First-principles data

amorphous SiO₂ with 4.1 OH per 100 Å² of surface, tetrakis(dimethylamido)hafnium adsorbed on a full inhibitor layer of tris(dimethylamino)(methyl)silane (bound by SiMe(NMe2)3 + H* → SiC5H15N2* + C2H7N; 1.4 per nm²), less one molecule per cell,, 1.45 nm² of surface per supercell by optB88-vdW//r2SCAN+rVV10 (remark: not checked against measurements; one patch of a glass that a learned potential made; the slab has a lower form) => molecular adsorption energy (negative if bound) -1.58 eV